Computed values

Task: estimate the optB88-vdW result for V2Cu3Pd3 in Fmmm.
Answer: DOS within ~0.2 eV of EF 1.125 states/eV per atom, spin polarisation in the vicinity of the Fermi level 90.33 % and highest spin magnetic moment among all atomic sites 2.041 μB